Calculated properties

Compound & Space group & Theory & Bulk modulus [GPa] \\
\hline
Mg₂CoO₄ & Fd3̄m & r2SCAN meta-GGA & 163 \\
NbFeGe & P-62m & r2SCAN meta-GGA & 173 \\
orthorhombic perovskite CaVO₃ & - & r²SCAN+U & 186 \\
TlGaO₃ & P6₃/mmc & r2SCAN meta-GGA & 177 \\
MoRu₄₀Si₃₉ & I4/m & r2SCAN meta-GGA & 279 \\
YSc₅N₆ & C2/m & r2SCAN meta-GGA & 203 \\
Mn3F8 & Cmmm & r²SCAN+U & 97 \\
LiBaSr₂Sc₂GaAs₂O₅ & Imma & r2SCAN meta-GGA & 83 \\